YSc$_4$N$_5$ (#12) was studied in PET-OMAD-S (machine-learned potential), where its lowest zone-center optical phonon frequency (negative if imaginary) equals 179.3 cm⁻¹.